{"formula": "trigonal Bi2Ca2Te5", "sg": "P-3m1", "xc": "HSE06 hybrid DFT", "calculated smallest direct gap [eV]": 1.31, "calculated band gap including spin-orbit coupling [eV]": 0.21}
{"formula": "rhombohedral Sc4N3", "sg": "R-3m", "xc": "r2SCAN meta-GGA", "bulk modulus B0 [GPa]": 144}